First-principles data

Mg3ZnO4 (space group P4/nmm), (100) face, 4.5-Å-thick slab
functional: vdW-DF3-opt2
remark: doubtful: it includes the strain energy of another functional's geometry
surface energy γ: 2.3 J m-2